Calculated properties

(0001)-cut slab of B4 (wurtzite, P63mc) ZnO with 6 cationic layers and vacuum on both sides, 2×2 surface unit cell, area 36 Å², 4 Cl⁻ added to the positively charged face and an equal number of H⁺ to the negatively charged face by r2SCAN+rVV10 (remark: not checked against measurements) → average bond length d_avg of O coordinated to 3 metal atoms at the surface with negative polarization charge 1.97 Å, average partial charge (Bader) of O with cation coordination number 3 at the negative polar surface -1.26 e, avg. OH–cation bond length (CN 3, negative polar face) 2.09 Å, average net Bader charge of 3-fold cation-coordinated OH at the negative polar surface -0.65 e, mean Bader charge of H2O bound to no cations (at the polarization's negative face) -0.04 e